According to r²SCAN+rVV10, trigonal PdAgLiBr6 (space group P-31c) has a m_e* (∥ ab) of 1.3 m0 and an effective electron mass in the c direction of 1.4 m0. At the r²SCAN+rVV10 level, monoclinic Sr3Se2I2 (space group C2/m) shows an electron effective mass along b of 0.33 m0, a m_e* at 17° from a of 0.46 m0 and an effective mass of electrons at an angle of 17° to the normal of the ab plane of 2.0 m0. At the r2SCAN level, Ca(IO3)2·H2O (space group P21/c) shows an electron effective mass m_e* at 9° from c of 2.6 m0, an electron effective mass along b of 4.0 m0 and a m_n* at 9° to the bc-plane normal of 9.7 m0. According to r2SCAN, tetragonal SnFeAg2S4 (space group I-42m) has a m_e* (∥ ab) of 0.95 m0 and an effective electron mass in the c direction of 1.3 m0. According to r2SCAN, tetragonal MnCaGe (space group P4/nmm) has a m_e* (∥ ab) of 0.47 m0 and an effective electron mass in the c direction of 1.5 m0. At the r2SCAN level, trigonal BaSnS2O8 (space group P-3) shows a m_e* (∥ ab) of 1.4 m0 and an effective electron mass in the c direction of 12 m0. At the r²SCAN+rVV10 level, orthorhombic NpBa2KS5 (space group Immm) shows a m_e*[100] of 1.1 m0 and an effective electron mass in the c direction of 34 m0. At the r2SCAN level, tetragonal TaK3O4 (space group I-42m) shows a m_e* (∥ ab) of 0.61 m0 and an effective electron mass in the c direction of 0.58 m0. At the r2SCAN level, tetragonal CuNaO (space group I4/mmm) shows a m_e* (∥ ab) of 0.54 m0 and an effective electron mass in the c direction of 2.3 m0. At the r²SCAN+U level, monoclinic V2O3 (space group P21/c) shows a m_e* at 4° from a of 5.2 m0 and an effective mass of electrons at an angle of 4° to the normal of the ab plane of 14 m0. At the r²SCAN+rVV10 level, In2ZrBr4Cl2 (space group C2/m) shows an electron effective mass along b of 0.94 m0, a conduction-band effective mass at 8° from [10−1] of 1.5 m0 and a conduction-band effective mass at 24° from [101] of 7.6 m0. At the r²SCAN+rVV10 level, triclinic C6H5ClN2O2 (space group P-1) shows a conduction-band effective mass at 16° from [1−10] of 3.2 m0, a conduction-band effective mass at 11° from [01−1] of 10 m0 and a conduction-band effective mass at 5° from [111] of 25 m0. At the r²SCAN+rVV10 level, triclinic C8H8N18O8 (space group P-1) shows a conduction-band effective mass at 15° from [10−1] of 29 m0. At the r²SCAN+U level, Na2CaCoCl6 (space group R3) shows an effective electron mass in the c direction of 49 m0. According to r²SCAN+U, monoclinic MnRbHP3O10 (space group C2/c) has an effective electron mass in the c direction of 0.57 m0 and an electron effective mass along b of 0.62 m0. According to r²SCAN+rVV10, tetragonal Au2BaF12 (space group P-4m2) has a m_e* (∥ ab) of 2.5 m0 and an effective electron mass in the c direction of 0.94 m0. According to r2SCAN, rhombohedral Ga2NaKH8 (space group R-3m) has a m_e* (∥ ab) of 0.35 m0 and an effective electron mass in the c direction of 1.2 m0. According to r²SCAN+rVV10, monoclinic Sc2Cs3As3 (space group P21/m) has an electron effective mass along b of 1.0 m0 and a m_e* at 2° from a of 2.6 m0. At the r2SCAN level, monoclinic ZrNF (space group P21/c) shows an effective electron mass in the c direction of 0.47 m0, an electron effective mass along b of 1.3 m0 and an effective electron mass along a* of 17 m0. According to r2SCAN, tetragonal NbBaO2N (space group P4/mmm) has a m_e* (∥ ab) of 0.33 m0 and an effective electron mass in the c direction of 5.3 m0. According to r²SCAN+rVV10, SrScInBr6 (space group P-31c) has a m_e* (∥ ab) of 2.9 m0 and an effective electron mass in the c direction of 2.1 m0. According to r²SCAN+rVV10, FrTlCl2 (space group R-3m) has a m_e* (∥ ab) of 0.44 m0 and an effective electron mass in the c direction of 0.50 m0. According to r²SCAN+rVV10, tetragonal CuLaCl4 (space group I41/amd) has an effective electron mass in the c direction of 49 m0. According to r2SCAN, triclinic SrK2F6 (space group P-1) has a conduction-band effective mass at 3° from [1−10] of 28 m0.